Computed values

Within r2SCAN ΔSCF, an O atom (neighbours Ga at 1.78 Å (which has 4 O), Zn at 1.98 Å (4 O), In at 2.08 Å (6 O); 3.25 Å from the defect) at an O vacancy holding one H (charge -1; as H on metal; the missing O was bonded to 2 Ga and 2 Zn; nearest metals Zn at 1.3 Å, Zn at 1.6 Å, Ga at 2.3 Å, In at 2.8 Å and Ga at 3.2 Å) in amorphous InGaZnO4 (cooled at 3 K/ps) (remark: not checked against measurements; a learned potential made the glass; it may ionize in a larger cell; metals trap two of the electrons, and in HSE06 such forms are almost never as stable as charge +1; without the cell's charged background, about 0.2 eV higher per unit of positive charge) is found to have a ΔE_B(O 1s) with respect to the pristine-film O average of -0.52 eV. Within r2SCAN ΔSCF on r2SCAN+rVV10 geometries, an O atom (in CO2; bonded to C) of reacted CO2 (inserted into a surface Si-Si bond) on Si(100)-(2×1) with one OH and one H coadsorbed on each dimer in a non-alternating arrangement along the row (coverage 0.85 per nm²) (remark: not checked against measurements; other products may be lower; less sure, as electrons probably drifted into a level that the hole pulls down) is found to have an O 1s XPS chemical shift referenced to the O atom bonded to C in the free CO2 molecule of -5.47 eV and a core-hole screening part of the O 1s CLS relative to O bonded to C in an isolated CO2 molecule of -3.49 eV. Within RPBE ΔSCF on r2SCAN+rVV10 geometries, an O atom (bonded to N) of intact adsorbed N2O on Ir(111), with a quarter layer of O in fcc hollows (2×2) (coverage 0.98 per nm²) (remark: not checked against measurements; at best metastable, as a reacted form is lower) is found to have an O 1s CLS vs. N-bonded O in gas-phase N2O (WF of the adsorbate-free surface added) of -2.84 eV. An O atom (of a hydroxyl; neighbours Ga at 1.92 Å (which has 5 O), In at 2.29 Å (6 O), In at 2.43 Å (5 O); H at 1.004 Å; 1.0 Å from the defect) at interstitial H (charge -1; as a hydroxyl; nearest metals Ga at 2.4 Å, Zn at 2.6 Å, Zn at 2.6 Å, In at 2.8 Å and Ga at 2.9 Å) in amorphous phase of In-Ga-Zn-O with 2:2:1 cation stoichiometry was studied in r2SCAN ΔSCF (remark: a learned potential made the glass; it may ionize in a larger cell; metals trap two of the electrons, and in HSE06 such forms are almost never as stable as charge +1; without the cell's charged background, about 0.2 eV higher per unit of positive charge), where its ΔE_B(O 1s) with respect to the pristine-film O average equals 1.29 eV. Ga on In's site next to interstitial H in bixbyite In2O3 (Ia-3) (charge +1, on the In site with 6 O at 2.13 to 2.23 Å, atom: O with 1 H at 0.99 Å, 3 In at 2.19 to 2.24 Å and 1 O at 2.57 Å, 1.0 Å from the defect) was studied in HSE06 ΔSCF on r2SCAN geometries (remark: such values missed their lab check), where its O 1s binding energy shift with respect to the pristine bulk equals 2.18 eV. Within PBEsol ΔSCF on HSE06 geometries, an O atom (bonded to 3 Al at 1.68 to 1.98 Å; 2.6 Å from the defect's centre; 2.9 Å into the amorphous Al2O3 from the interface at the Ga face (0001) of GaN) at an O vacancy (charge +2; 4.8 Å into the amorphous Al2O3 from the interface at the Ga face (0001) of GaN) in a stack of Al2O3-covered GaN(0001) (remark: atoms' shifts narrowly missed their lab check; one small model of the interface; the glass has partly ordered; includes a wider rearrangement of the stack; not converged with the cell's size) is found to have an E_B − ⟨E_B⟩ for O 1s (average taken inside the amorphous Al2O3 without the defect) of 0.59 eV and an initial-state O 1s CLS vs. the mean line of the defect-free a-Al2O3 interior of 0.67 eV. An O atom (in Cl2HHfO; bonded to H and Hf, and to Hf of the surface; accepting an H bond from O) of the adsorbed product of the step O-HfCl3* + H2O → O-HfCl2(OH)* + HCl (earlier: HfCl4 binds at O-H and loses Cl as HCl) on amorphous HfO2 surface at a coverage of 6.7 OH per nm² (coverage 0.84 per nm²) was studied in HSE06 ΔSCF on r2SCAN+rVV10 geometries (remark: not checked against measurements; one small patch, and a learned potential made the glass; the product may have lower forms), where its E_B(O 1s) − E_B(O 1s of O bonded to 2 H in gas-phase H2O) equals -3.40 eV. An O atom (bonded to C and Hf; accepting an H bond from O; one of 4 alike) of intact adsorbed Hf(OMe)4 on 4H-SiC(0001), with one OH on each top Si atom (coverage 1.02 per nm²) was studied in HSE06 ΔSCF on r2SCAN+rVV10 geometries (remark: not checked against measurements; an idealized termination), where its binding-energy shift ΔE_b of the O 1s photoemission peak, with O attached to C and Hf in gaseous hafnium(IV) methoxide as the reference equals -1.31 eV. Within r2SCAN ΔSCF on r2SCAN+rVV10 geometries, an O atom (bonded to C) of intact adsorbed tricarbonyl(2,3-dimethylbutadiene)ruthenium on Mo(110) with half a monolayer of O adsorbed at three-fold hollows in a (2×1) pattern (coverage 0.89 per nm²) (remark: not checked against measurements; at best metastable, as a reacted form is lower) is found to have a vacuum-referenced O 1s BE shift (WF of the adsorbate-free surface added) from O bound to C in Ru(DMBD)(CO)3 vapor of -1.25 eV, an initial-state part of the O 1s shift (relative to O bonded to C in gaseous Ru(dmbd)(CO)3, after adding the adsorbate-free surface's work function) of 0.72 eV and a final-state (screening) part of the O 1s shift (relative to O bonded to C in gaseous Ru(dmbd)(CO)3, after adding the adsorbate-free surface's work function) of -1.97 eV. Within r2SCAN ΔSCF on r2SCAN+rVV10 geometries, an O atom (in C4H10AlO; bonded to C and Al; accepting an H bond from O) of the adsorbed product of the step O-H* + AlMe2(OiPr) → O-AlMe(OiPr)* + CH4 on hydroxylated α-Al2O3(0001) slab carrying 15.3 bridging OH groups per square nanometer of surface (coverage 0.73 per nm²) (remark: not checked against measurements; the product may have lower forms) is found to have a ΔE_B(O 1s) relative to gas-phase Al(CH3)2(OiPr) (O bonded to C and Al) of -1.92 eV, an initial-state part of the O 1s shift (relative to O bonded to C and Al in gaseous AlMe2(OiPr)) of -1.07 eV and a final-state (screening) part of the O 1s shift (relative to O bonded to C and Al in gaseous AlMe2(OiPr)) of -0.85 eV. Within HSE06 ΔSCF, an O atom (bonded to 3 Al at 1.75 to 1.89 Å; 5.3 Å from the defect's centre; 3.4 Å into the amorphous Al2O3 from the interface at the Ga face (0001) of Al0.25Ga0.75N) at an O vacancy (charge +1; spin moment 1 μB; 4.8 Å into the amorphous Al2O3 from the interface at the Ga face (0001) of Al0.25Ga0.75N) in a stack of Al2O3-covered Al0.25Ga0.75N(0001) (remark: atoms' shifts narrowly missed their lab check; one small model of the interface; the glass has partly ordered; the mean of any spin-split line; atoms move off their sites) is found to have an O 1s binding energy shift with respect to the same atom without the defect of 0.60 eV. Within LAK ΔSCF on r2SCAN geometries, an O atom (bonded to 1 Al at 1.86 Å and 2 Hf at 2.07 to 2.09 Å; bonded to the added Al; 1.9 Å into the amorphous HfO2 from the electrode's outer plane) at Al on Ti's site (in the electrode's outer plane against the amorphous HfO2) in a stack of a-HfO2/a-SiO2 MIM structure (TiN(001) electrodes, added O dose of 1.7 × 10¹⁴ atoms/cm²) (remark: atoms' shifts narrowly missed their lab check; one small model of the interface) is found to have an O 1s binding energy shift with respect to the same atom without the defect of 0.29 eV.